Simulation summary

Formula & Space group & System & Functional & Result \\
\hline
Gd4LuSc3O12 & P-1 & - & HSE06 & calculated bandgap energy 6.05 eV \\
NbVGa6 & C2/m & - & PBEsol & a-axis length 9.356 Å; lattice parameter b 3.741 Å; cell length c 7.479 Å \\
PtPdGeSi(0 1 0) & Pmc2$_1$ & d$_{slab}$ = 12.3 Å & PBE & electronic density of states near the Fermi level (within about 0.2 eV) 0.460 states/eV per atom \\
rock-salt ScSe & Fm-3m & (001) surface, 10.8 Å film & PBE & calculated bandgap energy 0.00 eV \\